Relaxed structures from a DFT study of Si on Hf's site near the interface of amorphous HfO2 on amorphous SiO2

They can include metastable forms and reference structures, such as a clean host or a free molecule. Learned potentials proposed many of the starting structures, and made any amorphous part.

A periodic cell (Hf39O150Si36), relaxed in r2SCAN:
225
Lattice="11 0 0 0 11 0 0 0 24.3671" pbc="T T T"
O 7.098 3.554 0.145
Si 8.116 2.288 0.239
Hf 7.902 7.304 0.207
Si 4.088 0.15 0.332
O 1.75 2.844 0.32
Hf 4.503 6.993 0.531
O 1.175 8.642 0.98
O 7.224 1.21 1.087
O 9.433 2.715 1.134
O 6.166 8.061 1.118
Hf 10.382 4.636 1.184
O 3.792 9.822 1.245
O 4.323 1.391 1.411
O 8.668 5.715 1.489
O 8.861 8.518 1.474
Hf 7.273 10.062 1.482
Hf 0.144 10.626 1.609
O 2.008 0.379 1.735
Hf 2.521 2.359 2.097
O 9.145 10.979 2.074
O 0.632 5.819 2.165
O 3.5 6.676 2.238
O 4.275 3.505 2.69
Hf 5.751 2.022 2.815
O 5.69 10.907 2.844
Hf 1.457 7.636 2.873
O 7.418 3.096 3.008
O 0.117 1.241 3.097
Hf 9.218 1.827 3.138
O 0.115 9.227 3.071
Hf 3.524 10.464 3.161
O 1.403 3.478 3.281
O 9.802 4.143 3.282
Hf 7.924 5.015 3.384
O 7.404 9.274 3.367
Hf 9.251 8.483 3.469
Hf 4.054 5.292 3.703
O 6.031 5.671 3.659
O 2.731 8.785 3.935
O 2.825 1.256 3.952
O 10.848 7.114 4.25
O 8.086 0.655 4.345
Hf 0.411 5.025 4.287
O 8.323 6.823 4.399
O 2.2 6.019 4.499
O 5.567 1.657 4.767
Hf 6.44 10.321 4.83
Hf 1.143 1.941 4.939
O 4.433 10.223 5.04
O 9.972 2.307 5.174
O 3.945 3.967 5.334
O 9.323 9.196 5.384
O 7.665 4.532 5.48
O 4.458 6.414 5.525
O 6.08 8.334 5.476
O 0.289 0.188 5.728
O 1.297 3.871 5.734
Hf 6.533 6.394 5.731
O 10.207 5.324 5.991
Hf 9.154 0.344 6.063
Hf 9.826 7.316 6.149
Hf 4.061 8.481 6.08
Hf 4.411 2.226 6.301
O 2.397 1.673 6.624
Hf 9.125 3.624 6.582
Hf 2.739 5.179 6.554
O 7.228 10.708 6.664
O 8.332 1.872 7.137
O 8.068 6.893 7.072
O 0.442 8.052 7.09
O 2.716 9.754 7.293
Hf 0.752 10.097 7.293
O 3.102 7.06 7.39
O 4.843 0.57 7.491
O 5.859 2.903 7.595
O 5.021 8.776 7.831
O 9.735 10.403 7.792
O 3.383 3.736 7.932
O 10.979 3.092 7.97
O 1.235 5.513 8.001
O 5.825 5.831 8.008
Hf 6.724 1.021 8.204
Hf 1.803 2.275 8.491
O 8.785 4.282 8.478
O 0.855 0.501 8.742
Hf 1.642 7.419 8.754
Hf 7.782 6.076 8.93
Hf 3.978 10.377 8.918
Hf 5.079 4.034 9.221
Hf 10.809 4.66 9.236
O 9.785 6.521 9.245
Hf 4.869 7.402 9.29
O 3.318 1.308 9.491
O 0.395 8.966 9.531
O 8.394 1.169 9.636
O 3.15 8.517 9.615
O 6.039 10.466 9.558
O 6.897 7.633 9.773
Hf 10.03 10.858 9.761
O 3.787 5.815 9.902
O 5.938 2.239 10.049
O 6.839 4.673 10.157
O 1.368 3.557 10.268
O 1.062 6.289 10.476
Hf 7.952 2.962 10.556
O 9.029 9.284 10.642
O 9.826 3.727 10.886
Hf 10.399 7.707 10.87
O 3.968 3.665 11.007
Hf 7.009 9.37 10.963
O 10.771 0.925 11.195
O 5.077 8.347 11.265
O 3.86 10.604 11.267
Hf 4.188 1.686 11.387
Hf 2.581 5.095 11.447
O 8.974 6.627 11.85
Hf 0.261 2.646 11.9
O 7.318 10.917 12.103
Si 4.157 9.321 12.205
O 2.361 1.903 12.34
O 7.828 2.472 12.416
O 0.353 7.916 12.555
O 5.426 1.569 12.909
O 7.241 8.185 12.914
Si 6.999 1.203 13.017
O 1.022 4.382 12.968
O 3.459 5.925 13.019
O 2.922 8.713 13.052
Si 8.382 7.038 13.272
O 5.221 9.74 13.396
Si 1.845 1.451 13.848
O 0.322 1.95 13.787
O 1.978 10.88 14.025
O 7.687 5.845 14.106
Si 0.045 7.632 14.105
Si 6.175 8.653 14.11
O 9.645 4.187 14.272
O 9.433 7.79 14.259
Si 0.241 4.595 14.428
Si 4.306 6.052 14.388
O 5.361 7.306 14.406
Si 2.293 9.371 14.412
O 7.525 0.884 14.513
O 5.029 4.61 14.609
O 0.429 6.177 14.657
O 2.796 2.18 14.909
O 0.933 8.686 14.936
Si 8.374 4.773 15.121
O 7.107 9.337 15.236
O 3.353 9.302 15.633
O 7.204 3.794 15.705
Si 7.694 10.815 15.691
O 0.699 3.915 15.82
O 3.498 6.327 15.787
Si 5.592 3.907 15.965
O 4.931 2.46 16.298
O 9.207 10.856 16.296
Si 3.38 2.006 16.406
O 9.034 5.508 16.398
O 0.289 1.448 16.829
O 6.751 0.246 16.908
O 3.074 0.52 16.941
Si 0.875 2.962 17.111
Si 3.333 9.947 17.119
O 5.105 4.839 17.221
Si 4.244 6.228 17.236
O 2.476 2.938 17.379
Si 10.033 0.629 17.474
O 5.376 7.355 17.517
O 4.736 9.856 17.841
Si 8.933 5.707 17.99
O 2.373 9.079 18.091
Si 6.167 10.441 18.156
O 9.145 1.765 18.254
O 3.132 6.492 18.388
O 7.719 6.651 18.359
O 0.126 3.469 18.46
O 10.29 6.399 18.512
O 7.006 9.12 18.597
O 10.494 10.569 18.619
O 8.659 4.297 18.731
Si 6.485 7.584 18.678
Si 9.661 3.083 19.06
Si 2.607 7.851 19.141
O 6.101 0.517 19.333
O 1.212 7.562 19.841
Si 10.674 7.14 19.892
O 9.78 8.482 20.091
Si 9.919 10.096 20.074
O 5.95 7.174 20.159
O 8.505 10.824 20.301
O 3.626 8.254 20.351
Si 7.085 0.507 20.594
O 9.677 2.864 20.679
O 7.228 2.049 21.017
O 10.49 6.093 21.116
Si 4.729 7.421 21.199
O 10.853 10.558 21.295
Si 8.446 2.826 21.732
O 4.067 6.023 21.719
O 6.352 10.597 21.683
O 7.965 4.318 22.185
O 1.141 1.46 22.442
O 2.876 3.524 22.412
O 5.415 3.949 22.495
O 5.37 8.306 22.459
Si 3.984 4.692 22.701
Si 10.484 6.395 22.709
Si 0.562 10.949 22.685
Si 6.189 9.651 22.936
O 0.722 7.379 23.035
O 1.722 9.823 22.962
O 8.692 1.977 23.118
O 9.101 7.111 23.066
Si 6.726 4.499 23.237
Si 2.29 2.249 23.254
O 3.373 1.025 23.53
O 10.61 5.081 23.671
O 6.468 5.981 23.849
O 3.167 7.851 23.826
Si 1.678 8.428 23.79
O 7.545 9.301 23.756
O 10.697 10.917 24.046
O 5.506 10.604 24.081
O 3.901 5.201 24.224

A periodic cell (Hf39O150Si36, charge -1, net moment 1 μB), relaxed in r2SCAN:
225
Lattice="11 0 0 0 11 0 0 0 24.3671" pbc="T T T"
O 6.97 3.63 0.047
Si 3.541 0.416 0.198
Si 7.988 2.362 0.173
Hf 7.889 7.361 0.152
O 1.195 3.304 0.531
O 0.763 8.869 0.479
Hf 4.203 7.541 0.883
O 7.085 1.231 0.981
O 1.943 0.369 1.062
O 9.3 2.807 1.057
Hf 10.574 4.638 1.126
O 6.111 8.062 1.21
Hf 0.072 10.553 1.325
O 8.908 8.623 1.407
O 8.645 5.791 1.452
Hf 7.326 10.086 1.523
O 4.093 0.891 1.765
O 9.147 0.086 1.966
Hf 2.348 2.215 2.034
O 3.183 8.963 2.131
O 0.624 5.899 2.263
O 3.397 6.516 2.467
O 4.237 3.323 2.584
O 0.269 1.411 2.779
Hf 5.733 1.926 2.755
O 0.249 9.173 2.934
O 5.808 10.763 2.927
Hf 9.295 1.859 3.04
O 7.425 3.009 2.978
O 9.851 4.121 3.206
Hf 7.942 4.98 3.201
Hf 1.74 7.69 3.202
O 1.596 3.513 3.392
Hf 9.41 8.339 3.368
O 7.573 9.165 3.356
Hf 3.701 10.391 3.406
O 6.018 5.493 3.642
Hf 4.045 5.064 3.706
O 2.626 1.031 3.84
O 8.179 0.61 4.308
Hf 0.418 5.034 4.294
O 8.377 6.692 4.311
O 10.936 7.138 4.383
O 2.22 5.978 4.636
O 2.646 8.759 4.644
O 5.476 1.657 4.697
Hf 6.638 10.128 4.846
Hf 1.185 1.988 4.936
O 10.047 2.29 5.096
O 4.634 10.152 5.156
O 3.887 3.844 5.35
O 9.352 9.13 5.3
O 6.151 8.193 5.449
O 7.686 4.43 5.457
O 0.333 0.168 5.591
O 4.52 6.267 5.578
Hf 6.59 6.244 5.661
O 1.272 3.857 5.806
Hf 9.238 0.323 6.005
O 10.213 5.309 5.996
Hf 4.123 8.354 6.134
Hf 9.857 7.317 6.174
Hf 4.488 2.176 6.35
Hf 9.147 3.6 6.53
O 2.452 1.614 6.581
Hf 2.758 5.138 6.583
O 7.335 10.638 6.676
O 8.078 6.809 7.049
O 8.419 1.817 7.105
O 0.481 8.034 7.135
Hf 0.88 10.07 7.121
O 2.809 9.694 7.373
O 4.921 0.526 7.527
O 3.181 6.995 7.468
O 5.949 2.862 7.605
O 9.867 10.317 7.707
O 3.437 3.661 7.949
O 5.104 8.728 7.901
O 0.031 3.023 7.999
O 1.263 5.5 8.028
O 5.843 5.75 8.082
Hf 6.817 0.954 8.202
O 8.836 4.243 8.432
Hf 1.849 2.217 8.473
O 0.943 0.414 8.626
Hf 1.685 7.412 8.795
Hf 7.807 6.011 8.919
Hf 4.05 10.317 8.949
Hf 5.134 3.989 9.235
Hf 10.839 4.611 9.221
O 9.795 6.467 9.288
Hf 4.922 7.344 9.33
O 3.35 1.256 9.49
O 8.46 1.089 9.618
O 0.433 8.92 9.616
O 6.134 10.427 9.583
O 3.203 8.465 9.677
Hf 10.153 10.75 9.679
O 6.957 7.564 9.818
O 3.817 5.763 9.93
O 5.981 2.176 10.056
O 6.914 4.591 10.172
O 1.41 3.526 10.264
O 1.091 6.263 10.503
Hf 7.991 2.866 10.566
O 9.077 9.254 10.639
O 9.849 3.677 10.876
Hf 10.415 7.649 10.908
O 4.013 3.623 11.012
Hf 7.077 9.336 10.983
O 10.88 0.899 11.066
O 5.145 8.313 11.295
O 3.907 10.564 11.254
Hf 4.21 1.652 11.371
Hf 2.606 5.049 11.434
Hf 0.291 2.599 11.865
O 8.987 6.634 11.951
Si 4.191 9.285 12.198
O 7.338 10.863 12.179
O 2.384 1.879 12.326
O 7.863 2.404 12.435
O 0.358 7.922 12.589
O 5.427 1.554 12.902
Si 6.988 1.17 13.048
O 1.012 4.343 12.963
O 3.482 5.895 12.999
O 7.264 8.214 13.011
O 2.937 8.674 13.015
Si 8.4 7.069 13.365
O 5.204 9.738 13.418
O 0.322 1.887 13.748
Si 1.855 1.422 13.825
O 2.002 10.852 13.992
Si 0.063 7.629 14.137
O 7.705 5.886 14.213
Si 6.154 8.673 14.166
O 9.631 4.172 14.293
O 9.462 7.824 14.341
Si 0.232 4.575 14.413
Si 4.309 6.042 14.372
O 5.347 7.31 14.425
Si 2.325 9.343 14.376
O 7.392 0.922 14.594
O 5.061 4.616 14.61
O 0.426 6.155 14.647
O 2.789 2.177 14.886
O 0.989 8.659 14.957
Si 8.399 4.779 15.183
O 7.016 9.393 15.333
O 3.41 9.303 15.573
O 3.44 6.292 15.737
O 7.211 3.829 15.784
O 0.71 3.893 15.797
Si 7.618 10.871 15.777
Si 5.588 3.923 15.984
O 4.928 2.465 16.286
O 9.168 10.955 16.265
Si 3.376 2.008 16.38
O 9.133 5.476 16.442
O 3.054 0.519 16.89
O 0.274 1.469 16.865
O 6.791 0.305 17.089
Si 0.879 2.978 17.113
Si 3.327 9.946 17.055
O 5.038 4.845 17.221
Si 4.15 6.217 17.204
O 2.482 2.937 17.367
Si 9.962 0.711 17.471
O 5.229 7.39 17.48
O 4.721 9.872 17.783
Si 8.886 5.793 18.002
O 2.314 9.078 17.965
O 9.124 1.888 18.244
O 7.509 6.548 18.178
Si 6.13 10.407 18.241
O 3.022 6.476 18.335
O 0.151 3.533 18.458
O 10.084 6.718 18.536
Si 6.377 7.559 18.614
O 6.982 9.063 18.552
O 10.293 10.623 18.62
O 8.718 4.419 18.821
Si 2.544 7.878 19.049
Si 9.687 3.17 19.081
O 5.908 0.3 19.545
O 1.175 7.578 19.78
Si 10.613 7.309 19.942
O 5.875 7.192 20.11
O 3.599 8.387 20.175
Si 9.83 10.309 20.152
O 9.909 8.711 20.345
O 8.306 10.752 20.449
Si 6.949 0.568 20.734
O 9.691 2.926 20.693
O 7.218 2.148 20.775
O 10.751 0.181 21.145
O 10.339 6.211 21.1
Si 4.678 7.636 21.126
Si 8.369 2.881 21.637
O 3.948 6.341 21.754
O 7.815 4.342 22.03
O 6.247 0.126 22.107
O 5.324 8.645 22.233
Si 0.517 0.307 22.568
O 1.273 1.784 22.591
O 5.178 4.199 22.57
O 1.538 10.032 22.567
O 2.561 4.181 22.705
Si 10.536 6.584 22.678
O 0.931 7.406 22.707
Si 3.885 5.152 22.866
O 8.533 2.04 23.032
Si 6.639 4.598 23.131
Si 5.933 9.89 23.078
O 9.279 7.449 23.162
Si 2.03 2.881 23.505
Si 1.588 8.672 23.483
O 6.67 6.125 23.565
O 10.611 5.286 23.661
O 3.123 8.335 23.813
O 7.306 9.443 23.85
O 10.579 0.207 23.865
O 3.309 2.154 24.271
O 3.978 5.762 24.345
O 5.005 10.478 24.305

A periodic cell (Hf39O150Si36, charge -2), relaxed in r2SCAN:
225
Lattice="11 0 0 0 11 0 0 0 24.3671" pbc="T T T"
O 3.257 2.249 0.039
O 7.02 3.676 0.041
O 4.049 5.745 0
Si 3.746 0.326 0.076
Hf 7.987 7.361 0.125
O 5.36 10.403 0.07
Si 8.014 2.393 0.189
O 0.851 8.7 0.425
O 1.113 3.324 0.518
Hf 4.261 7.526 0.917
O 7.108 1.264 0.985
O 9.313 2.839 1.082
Hf 10.577 4.654 1.133
O 6.197 8.033 1.188
Hf 10.947 10.325 1.162
O 1.532 0.426 1.383
O 8.648 5.81 1.438
O 8.985 8.683 1.393
Hf 7.304 10.084 1.481
O 4.015 0.802 1.741
O 9.2 0.154 1.973
Hf 2.297 2.185 2.017
O 3.203 8.941 2.126
O 0.59 5.959 2.267
O 4.337 3.263 2.538
O 3.385 6.507 2.466
Hf 5.754 1.892 2.751
O 0.233 9.123 2.91
O 5.786 10.754 2.91
O 7.428 3.006 2.993
O 0.289 1.864 3.066
Hf 9.294 1.905 3.074
O 9.824 4.187 3.234
Hf 7.876 4.994 3.167
Hf 1.74 7.697 3.186
O 1.929 3.805 3.305
O 7.575 9.199 3.325
Hf 9.393 8.339 3.39
Hf 3.635 10.418 3.388
Hf 3.869 4.926 3.628
O 5.945 5.455 3.616
O 2.649 1.104 3.907
O 8.17 0.616 4.318
Hf 0.412 5.071 4.277
O 8.312 6.698 4.276
O 10.888 7.133 4.416
O 2.592 8.804 4.643
O 5.508 1.633 4.714
O 2.181 6.049 4.684
Hf 6.61 10.155 4.823
Hf 1.136 1.994 4.965
O 4.6 10.17 5.133
O 9.962 2.306 5.208
O 9.331 9.123 5.316
O 3.92 3.882 5.399
O 7.619 4.439 5.441
O 6.121 8.223 5.42
O 0.295 0.197 5.617
O 4.473 6.32 5.602
Hf 6.512 6.257 5.566
O 1.263 3.867 5.755
Hf 9.183 0.369 6.04
O 10.182 5.3 6.012
Hf 4.089 8.379 6.118
Hf 9.815 7.305 6.196
Hf 4.47 2.163 6.328
Hf 9.062 3.634 6.526
O 2.451 1.621 6.624
Hf 2.753 5.177 6.58
O 7.291 10.658 6.675
O 8.011 6.772 7.025
Hf 0.833 10.074 7.132
O 8.354 1.841 7.158
O 0.436 8.04 7.158
O 2.763 9.697 7.386
O 4.886 0.525 7.538
O 3.168 7.013 7.505
O 5.896 2.862 7.622
O 9.826 10.332 7.728
O 5.069 8.744 7.9
O 0.03 3.034 8.021
O 3.389 3.696 7.985
O 1.233 5.521 8.026
O 5.773 5.743 8.141
Hf 6.772 0.959 8.219
Hf 1.839 2.226 8.481
O 8.807 4.238 8.466
O 0.915 0.415 8.643
Hf 1.656 7.423 8.802
Hf 7.759 6.007 8.904
Hf 4.007 10.322 8.952
Hf 5.091 3.996 9.242
Hf 10.818 4.622 9.221
O 9.751 6.48 9.284
Hf 4.886 7.353 9.322
O 3.329 1.26 9.514
O 8.431 1.084 9.643
O 0.402 8.928 9.635
O 6.096 10.427 9.598
O 3.172 8.483 9.697
Hf 10.127 10.759 9.695
O 6.929 7.572 9.813
O 3.77 5.79 9.965
O 5.956 2.177 10.072
O 6.885 4.592 10.187
O 1.39 3.546 10.29
O 1.05 6.27 10.51
Hf 7.977 2.881 10.557
O 9.047 9.255 10.65
O 9.834 3.687 10.892
Hf 10.382 7.65 10.906
O 3.989 3.633 11.037
Hf 7.046 9.336 10.979
O 10.856 0.903 11.092
O 5.124 8.313 11.311
O 3.887 10.572 11.278
Hf 4.202 1.659 11.377
Hf 2.581 5.06 11.446
Hf 0.275 2.609 11.869
O 8.974 6.625 11.972
Si 4.173 9.288 12.209
O 7.312 10.853 12.197
O 2.37 1.875 12.337
O 7.849 2.403 12.429
O 0.33 7.938 12.594
O 5.412 1.56 12.918
Si 6.974 1.175 13.046
O 1.005 4.349 12.975
O 3.465 5.896 13.029
O 7.248 8.208 13.021
O 2.917 8.679 13.03
Si 8.387 7.07 13.379
O 5.181 9.736 13.438
Si 1.842 1.425 13.831
O 0.315 1.906 13.766
O 1.968 10.853 14.016
Si 0.045 7.636 14.139
O 7.701 5.885 14.237
Si 6.144 8.677 14.173
O 9.63 4.163 14.3
Si 0.229 4.579 14.418
Si 4.305 6.042 14.389
O 5.342 7.312 14.449
O 9.444 7.831 14.357
Si 2.306 9.346 14.389
O 7.379 0.936 14.598
O 5.066 4.618 14.623
O 0.406 6.161 14.649
O 2.792 2.161 14.895
O 0.975 8.654 14.972
Si 8.404 4.773 15.19
O 7.016 9.404 15.333
O 3.396 9.306 15.583
O 7.22 3.818 15.79
O 0.722 3.91 15.806
O 3.452 6.283 15.768
Si 7.638 10.878 15.765
Si 5.599 3.914 15.988
O 9.201 10.97 16.213
O 4.942 2.453 16.285
Si 3.389 2 16.383
O 9.148 5.458 16.449
O 0.304 1.473 16.843
O 3.076 0.518 16.92
O 6.86 0.298 17.113
Si 0.902 2.982 17.109
Si 3.36 9.945 17.066
O 5.06 4.828 17.235
Si 4.179 6.205 17.225
Si 9.994 0.701 17.435
O 2.505 2.943 17.364
O 5.267 7.374 17.493
O 4.78 9.874 17.743
Si 8.92 5.769 18.012
O 2.375 9.075 18.001
O 9.167 1.865 18.24
O 7.545 6.525 18.197
Si 6.182 10.388 18.244
O 3.068 6.466 18.369
O 0.182 3.518 18.464
O 10.126 6.689 18.532
Si 6.413 7.535 18.631
O 7.02 9.038 18.561
O 10.325 10.581 18.55
O 8.75 4.391 18.826
Si 9.722 3.145 19.088
Si 2.597 7.87 19.082
O 5.965 0.263 19.562
O 1.213 7.569 19.779
Si 10.653 7.292 19.936
O 5.911 7.162 20.121
Si 9.915 10.299 20.105
O 3.651 8.375 20.208
O 9.951 8.7 20.314
O 8.403 10.771 20.431
Si 7.026 0.543 20.735
O 9.729 2.9 20.698
O 7.261 2.128 20.779
O 10.909 0.165 21.029
O 10.375 6.196 21.091
Si 4.733 7.616 21.158
Si 8.405 2.871 21.645
O 3.991 6.327 21.777
O 7.844 4.335 21.999
O 6.356 0.083 22.115
O 5.417 8.63 22.234
Si 0.604 0.241 22.506
O 1.592 9.937 22.506
O 1.323 1.735 22.625
O 5.218 4.198 22.575
O 2.575 4.178 22.72
Si 10.63 6.556 22.669
O 1.071 7.303 22.653
Si 3.911 5.131 22.892
O 8.567 2.055 23.052
Si 6.684 4.622 23.11
Si 6.106 9.829 23.084
O 9.422 7.473 23.173
Si 1.701 8.591 23.433
Si 2.023 2.883 23.546
O 6.756 6.162 23.492
O 10.63 5.259 23.647
O 10.556 0.046 23.699
O 3.241 8.293 23.786
O 7.5 9.373 23.788

A periodic cell (Hf39O150Si36, charge +1, net moment 1 μB), relaxed in r2SCAN:
225
Lattice="11 0 0 0 11 0 0 0 24.3671" pbc="T T T"
Si 3.7 0.529 0.148
Si 8.032 2.292 0.206
O 6.921 3.488 0.151
Hf 7.816 7.261 0.256
O 1.558 3.021 0.382
Hf 4.361 7.143 0.667
O 1.038 8.709 0.815
O 2.371 0.205 1.143
O 7.213 1.131 1.056
O 9.362 2.757 1.065
Hf 10.469 4.643 1.127
O 4.351 1.528 1.269
O 6.113 8.027 1.258
O 8.687 5.699 1.459
O 8.839 8.528 1.458
Hf 0.201 10.606 1.466
Hf 7.328 10.042 1.556
O 3.343 8.786 1.962
Hf 2.469 2.313 2.074
O 9.266 10.96 2.079
O 0.68 5.847 2.179
O 3.46 6.479 2.349
O 0.379 1.352 2.662
O 4.286 3.414 2.738
Hf 5.764 1.977 2.756
O 5.592 10.792 2.784
Hf 1.615 7.642 2.891
O 7.482 3.011 2.983
O 0.27 9.263 3.024
Hf 9.332 1.832 3.056
O 9.899 4.104 3.216
O 1.594 3.487 3.379
Hf 7.988 4.96 3.363
Hf 9.383 8.472 3.435
O 7.512 9.285 3.43
Hf 3.623 10.284 3.406
O 6.09 5.579 3.671
O 2.745 1.042 3.768
Hf 4.111 5.168 3.787
O 10.943 7.14 4.248
O 8.156 0.667 4.294
Hf 0.478 5.037 4.28
O 8.403 6.803 4.338
O 2.744 8.656 4.348
O 2.265 5.96 4.59
O 5.566 1.581 4.72
Hf 6.525 10.309 4.867
Hf 1.262 1.96 4.968
O 10.118 2.239 5.044
O 4.51 10.202 5.152
O 9.426 9.186 5.341
O 3.934 3.86 5.368
O 7.782 4.495 5.447
O 6.115 8.294 5.446
O 0.393 0.161 5.635
O 4.561 6.299 5.598
Hf 6.63 6.371 5.701
O 1.293 3.84 5.786
O 10.273 5.33 5.949
Hf 9.256 0.315 6.001
Hf 9.894 7.309 6.141
Hf 4.099 8.37 6.137
Hf 4.531 2.192 6.359
O 2.496 1.637 6.581
Hf 9.25 3.588 6.565
Hf 2.765 5.131 6.604
O 7.332 10.671 6.649
O 8.441 1.837 7.074
O 8.131 6.879 7.059
O 0.495 8.026 7.109
Hf 0.85 10.067 7.216
O 2.801 9.714 7.32
O 3.135 7.01 7.415
O 4.947 0.533 7.514
O 5.975 2.878 7.609
O 9.835 10.384 7.732
O 5.093 8.719 7.878
O 0.027 3.046 7.957
O 3.459 3.672 7.953
O 1.274 5.478 8.025
O 5.882 5.791 8.067
Hf 6.833 0.987 8.225
O 8.862 4.297 8.39
Hf 1.863 2.239 8.504
O 0.94 0.454 8.672
Hf 1.683 7.4 8.799
Hf 7.83 6.045 8.934
Hf 4.065 10.329 8.943
Hf 5.151 4.009 9.25
Hf 10.84 4.622 9.24
O 9.827 6.481 9.287
Hf 4.936 7.36 9.347
O 3.369 1.265 9.476
O 8.463 1.134 9.624
O 3.202 8.476 9.637
O 0.434 8.936 9.559
O 6.132 10.435 9.568
Hf 10.124 10.794 9.719
O 6.966 7.595 9.816
O 3.832 5.773 9.914
O 5.99 2.194 10.055
O 6.936 4.614 10.167
O 1.403 3.507 10.252
O 1.101 6.258 10.497
Hf 7.972 2.881 10.626
O 9.082 9.278 10.653
O 9.843 3.677 10.866
Hf 10.421 7.677 10.909
O 4.014 3.631 11.004
Hf 7.074 9.351 11.006
O 10.858 0.897 11.119
O 3.903 10.569 11.245
O 5.133 8.327 11.285
Hf 4.19 1.656 11.394
Hf 2.606 5.054 11.449
Hf 0.283 2.607 11.897
O 8.981 6.652 11.904
O 7.337 10.912 12.144
Si 4.189 9.298 12.208
O 2.374 1.886 12.34
O 7.836 2.441 12.487
O 0.375 7.901 12.582
O 5.411 1.557 12.911
O 1.017 4.345 12.966
O 3.47 5.914 12.988
O 7.267 8.221 12.991
O 2.947 8.688 13.038
Si 6.975 1.179 13.07
Si 8.398 7.061 13.334
O 5.226 9.745 13.407
Si 1.85 1.427 13.85
O 0.314 1.885 13.762
O 2.019 10.86 14.009
Si 0.07 7.619 14.135
O 9.621 4.175 14.246
O 7.686 5.867 14.15
Si 6.156 8.662 14.161
O 9.463 7.801 14.311
Si 0.219 4.573 14.422
Si 4.292 6.049 14.372
O 5.343 7.304 14.401
Si 2.331 9.35 14.405
O 7.4 0.885 14.593
O 5.016 4.612 14.602
O 0.434 6.149 14.656
O 2.763 2.202 14.908
O 0.982 8.663 14.951
Si 8.366 4.757 15.129
O 7.019 9.354 15.335
O 3.401 9.308 15.618
O 7.174 3.811 15.73
O 3.428 6.321 15.733
O 0.652 3.872 15.809
Si 7.584 10.841 15.791
Si 5.557 3.928 15.978
O 4.884 2.487 16.318
O 9.111 10.914 16.339
Si 3.334 2.026 16.412
O 9.082 5.45 16.398
O 3.023 0.528 16.903
O 0.21 1.453 16.905
O 6.675 0.287 17.037
Si 0.813 2.967 17.136
Si 3.285 9.959 17.099
O 5.037 4.877 17.21
Si 4.143 6.247 17.198
O 2.417 2.935 17.396
Si 9.916 0.681 17.528
O 5.239 7.412 17.461
O 4.636 9.882 17.913
Si 8.864 5.747 17.962
O 2.257 9.091 17.999
O 7.583 6.65 18.171
O 9.055 1.837 18.308
O 3.009 6.504 18.331
Si 6.071 10.44 18.253
O 0.058 3.526 18.466
O 10.162 6.518 18.51
Si 6.384 7.585 18.596
O 6.936 9.111 18.596
O 10.276 10.601 18.681
O 8.593 4.378 18.773
Si 9.594 3.162 19.086
Si 2.494 7.88 19.065
O 5.935 0.403 19.519
O 1.115 7.614 19.811
Si 10.572 7.217 19.898
O 5.855 7.144 20.07
Si 9.748 10.153 20.15
O 3.545 8.322 20.235
O 9.682 8.542 20.192
O 8.305 10.782 20.516
O 9.608 2.975 20.713
Si 6.929 0.581 20.755
O 7.15 2.164 20.921
O 10.357 6.167 21.119
Si 4.653 7.515 21.093
O 10.766 10.705 21.267
Si 8.336 2.913 21.711
O 3.966 6.176 21.699
O 6.171 0.018 22.063
O 7.797 4.363 22.232
O 5.317 8.46 22.271
O 2.551 3.908 22.41
O 0.935 1.681 22.474
Si 0.473 0.116 22.636
O 5.184 4.038 22.564
Si 3.811 4.91 22.716
Si 10.431 6.556 22.687
O 0.701 7.553 22.84
O 1.699 10.037 22.907
Si 5.856 9.79 23.026
O 8.575 2.014 23.071
O 9.062 7.27 23.138
Si 2.046 2.592 23.209
O 3.297 1.533 23.334
Si 6.547 4.499 23.279
O 10.628 5.261 23.67
Si 1.637 8.575 23.657
O 3.14 8.04 23.805
O 6.377 5.987 23.91
O 7.187 9.437 23.905
O 10.605 10.997 23.992
O 4.719 10.355 24.1
O 3.74 5.414 24.241
